compound, symmetry, method, result
La6Ir2PtN, P21/c, r2SCAN, La 5d orbital occupancy per atom 2.0; occupied La 5d band center relative to the Fermi level -2.27 eV; La 4f orbital occupancy per atom 0.2; occupied La 4f band center relative to the Fermi level -2.23 eV; Ir 5d orbital occupancy per atom 8.0; occupied Ir 5d band center relative to the Fermi level -2.47 eV
ordered K0.2Na0.8Br, C2/m, r2SCAN+rVV10, K 3p orbital occupancy per atom 6.0; occupied K 3p band center relative to the valence band maximum -11.41 eV; Br 4p orbital occupancy per atom 5.7; occupied Br 4p band center relative to the valence band maximum -0.81 eV
Sc6Ga2Al, P-62m, r2SCAN, Al 3p orbital occupancy per atom 2.8; occupied Al 3p band center relative to the Fermi level -1.87 eV
Pd4Zn2GaSn, P4/mmm, r2SCAN, Ga 4p orbital occupancy per atom 2.5; occupied Ga 4p band center relative to the Fermi level -3.87 eV; Sn 5s orbital occupancy per atom 1.4; occupied Sn 5s band center relative to the Fermi level -8.45 eV; Sn 5p orbital occupancy per atom 3.1; occupied Sn 5p band center relative to the Fermi level -4.03 eV
Co2PuI8, P-1, r2SCAN+U+rVV10, Co 3d orbital occupancy per atom 7.3; occupied Co 3d band center relative to the Fermi level -4.11 eV; Pu 6d orbital occupancy per atom 2.3; Pu 5f orbital occupancy per atom 5.2; occupied Pu 5f band center relative to the Fermi level -1.55 eV; I 5p orbital occupancy per atom 5.3
Bi4O3(BO3)2, P21/c, r2SCAN, Bi 6s orbital occupancy per atom 1.8; occupied Bi 6s band center relative to the valence band maximum -8.14 eV; Bi 6p orbital occupancy per atom 1.3; occupied Bi 6p band center relative to the valence band maximum -3.65 eV; B 2p orbital occupancy per atom 1.0; occupied B 2p band center relative to the valence band maximum -4.68 eV
Ba3NbF10, Cmcm, r2SCAN, Ba 5p orbital occupancy per atom 5.9; occupied Ba 5p band center relative to the valence band maximum -12.85 eV; Nb 4d orbital occupancy per atom 2.5; occupied Nb 4d band center relative to the valence band maximum -5.28 eV; F 2p orbital occupancy per atom 5.6; occupied F 2p band center relative to the valence band maximum -5.78 eV
CaY2Se3, P-3m1, r2SCAN, Y 4d orbital occupancy per atom 2.2; Se 4p orbital occupancy per atom 4.9; occupied Se 4p band center relative to the Fermi level -5.00 eV
TiNi9Ga2, P4/mmm, r2SCAN, Ti 3d orbital occupancy per atom 3.0; occupied Ti 3d band center relative to the Fermi level -2.75 eV; Ni 3d orbital occupancy per atom 8.8; occupied Ni 3d band center relative to the Fermi level -2.04 eV; Ga 4s orbital occupancy per atom 1.3; occupied Ga 4s band center relative to the Fermi level -7.45 eV
La12Ru6In, Im-3, r2SCAN, La 5d orbital occupancy per atom 2.1; occupied La 5d band center relative to the Fermi level -1.65 eV; La 4f orbital occupancy per atom 0.2; occupied La 4f band center relative to the Fermi level -1.49 eV; Ru 4d orbital occupancy per atom 7.4; occupied Ru 4d band center relative to the Fermi level -1.96 eV
Y2Ni4PtGe3, P-4m2, r2SCAN, Y 4d orbital occupancy per atom 2.1; occupied Y 4d band center relative to the Fermi level -2.81 eV; Ni 3d orbital occupancy per atom 8.9; occupied Ni 3d band center relative to the Fermi level -2.04 eV; Pt 5d orbital occupancy per atom 9.0; occupied Pt 5d band center relative to the Fermi level -3.72 eV
MgPt5Au2, I4/mmm, r2SCAN, Pt 5d orbital occupancy per atom 9.1; occupied Pt 5d band center relative to the Fermi level -3.13 eV; Au 5d orbital occupancy per atom 9.7; occupied Au 5d band center relative to the Fermi level -4.38 eV